First-principles data

* MgTeO$_4$ in P2$_1$/c: r2SCAN mean atomic volume 11.2 Å³/atom
* Ga2BiSb in I-42d, face: (0 0 1): r²SCAN+rVV10, with faces that a learned potential relaxed and DFT didn't E$_f$ (5 nm NP, from slabs relaxed by MLIP, not DFT) 0.047 eV/atom
* Sr$_2$MnSbO$_6$ in I4/m: r2SCAN mean atomic volume 12.4 Å³/atom
* Mg$_2$CdSe$_3$(33$\bar{1}$) slab in Cc: r2SCAN surface energy γ 0.48 J/m^2
* Al$_{17}$O$_{21}$N$_3$ in P1: DD-RSH-CAM calculated bandgap difference (lowest direct − fundamental, DD-RSH-CAM) 0.02 eV
* Sm3Pd2Ge3 in Cmcm, (001) surface, sites: 1: RPA, on RPBE's structures H adsorption energy (RPA) -0.47 eV
* NiB in Cmcm: r²SCAN+rVV10 modulus of elasticity in shear 124 GPa, Young modulus 324 GPa
* AlV2O4 in Fd-3m: r2SCAN elongation of the equilibrium crystal shape 1.02, flatness of the minimum-surface-energy crystal shape 1, average surface energy γ$_{avg}$ of the Wulff particle 1.96 J/m^2, formation energy of a 5 nm nanoparticle -2.676 eV/atom, sphericity (Wulff construction) 0.96, A({001})/A$_{total}$ from the Wulff construction 3.3 %
* Lu$_8$Bi$_7$TeO$_{32}$ in C2: HSE06 net magnetic moment μ 0.00 Bohr magnetons per atom
* Ba3Co8Rh2O17 in R-3m: r2SCAN ρ 6.64 g/cc, E$_{hull}$ (compound itself excluded from the hull) 53 meV atom⁻¹, E$_{coh}$ per atom 5.02 eV/atom, density of states at the Fermi level 0.22 per eV per atom
* Sc5Se6 in C2/m: r²SCAN, at 300 K with vibrations equilibrium volume at 300 K (r2SCAN + phonons) 22.08 Å³/atom
* K$_2$SnTe$_3$ in Cmce: r²SCAN+rVV10 formation energy per atom -0.84 eV/atom